Simulation summary

r2SCAN meta-GGA predicts that a defect pair of a Si dopant on a Ga site and a Zn vacancy in GaInO4Zn (P2/m) (Ga and Zn ordered in rows, charge -1, C1 symmetry, local vibrational mode: the 2nd highest of 4, mainly a stretch of O-Si) has a squared amplitude of the normalised mass-weighted eigenvector on one O atom at a distance of 1.65 Å from the defect Si of 0.55, a kinetic energy distribution (KED) fraction for the Si atom in the defect of 0.36, a squared amplitude of the normalised mass-weighted eigenvector on one O atom at a distance of 1.67 Å from the defect Si of 0.03 and a squared amplitude of the normalised mass-weighted eigenvector on one O atom at a distance of 1.62 Å from the defect Si of 0.02.
HSE06-D3(BJ)//r2SCAN+rVV10 predicts that the reaction O-H* + HfCpCl3 → O-HfCl3* + CpH (HfCpCl3 = trichloro(cyclopentadienyl)hafnium) on methylated amorphous SiO2 with 2.8 × 10¹⁴ Si-CH3/cm² and 1.4 × 10¹⁴ OH/cm² (SiOCH model) (1.45 nm² cell) (remark: r2SCAN+rVV10 missed its lab check on barriers; one patch of a glass that a learned potential made; the slab may have a lower form) has an activation energy Ea referenced to the adsorbed state of 1.28 eV and an apparent barrier (transition state vs. separated reactants) of 0.38 eV.